{"formula": "the reaction CCCC* → CCC* + C* on Ir(111)", "xc": "harmonic transition-state theory on optB88-vdW//rev-vdW-DF2", "remark": "the same calculation in rev-vdW-DF2 missed its lab check on barriers", "log10(kf/s⁻¹) at 200 °C": 1.3, "log10(kf/s⁻¹) at 300 °C": 3.4, "log10(kf/s⁻¹) at 400 °C": 4.9, "lg(k_rev/s⁻¹) at 300 °C, site-normalised, unit coverages": 0.2}
{"formula": "CH3N(CH2)CH2CN(CH)CH3(a) → CH3N(CH)CH2CN(CH)CH3(a) + H(a) on CoAl(110)-Al/Co", "xc": "harmonic transition-state theory on optB88-vdW//rev-vdW-DF2", "remark": "the same calculation in rev-vdW-DF2 missed its lab check on barriers", "log10(kf/s⁻¹) at 200 °C": 8.1, "log10(kf/s⁻¹) at 300 °C": 9.0, "log10(kf/s⁻¹) at 400 °C": 9.6, "lg(k_rev/s⁻¹) at 300 °C, site-normalised, unit coverages": 7.3}
{"formula": "surface reaction C5* (ring) → CCCCC* on Mo(321)", "case": "ring-C5: a ring of bare carbon atoms", "xc": "harmonic transition-state theory on rev-vdW-DF2", "remark": "this method missed its lab check on barriers", "log10(kf/s⁻¹) at 200 °C": 9.7, "log10(kf/s⁻¹) at 300 °C": 10.3, "log10(kf/s⁻¹) at 400 °C": 10.7, "decadic logarithm of the backward rate coefficient in s⁻¹ at 300 °C": -7.3}
{"formula": "the reaction CH2C(CH)CH2* → CH2CCH2* + CH* on Si-terminated tetragonal WSi2(112)", "xc": "harmonic transition-state theory on r2SCAN+rVV10//rev-vdW-DF2", "remark": "the same calculation in rev-vdW-DF2 missed its lab check on barriers; the barrier may be too low, as DFT didn't follow the whole path", "log10(kf/s⁻¹) at 200 °C": -2.0, "log10(kf/s⁻¹) at 300 °C": 0.6, "log10(kf/s⁻¹) at 400 °C": 2.5}